Calculated properties

PdHg₆ in R-3m by PET-OMat-S (machine-learned potential) -> bulk modulus K 11 GPa
BaSrAgBi in F-43m by DFT (PBEsol) -> bulk modulus K 33 GPa